Calculated properties

Q: What does PBE give for ScMn6Sn6 [P6/mmm] (spins alternating (10-11) planes) (remark: doubtful: it includes the strain energy of another functional's geometry)?
A: The energy relative to the FM-initialized state is 138.0 meV per Mn atom.

Q: What does revPBE give for LaMn2Ge2 [I4/mmm] (no spin) (remark: doubtful: it includes the strain energy of another functional's geometry)?
A: The energy relative to the FM-initialized state is 403.8 meV per Mn atom.

Task: estimate the LAK result for ordered MnSe0.5Te0.5 [R3m] (no spin) (remark: doubtful: it includes the strain energy of another functional's geometry).
Answer: energy relative to the FM-initialized state 3146 meV per Mn atom

Q: What does WC give for antiperovskite Mn3GaC (no spin) (remark: doubtful: it includes the strain energy of another functional's geometry)?
A: The energy relative to the FM-initialized state is 166.1 meV per Mn atom.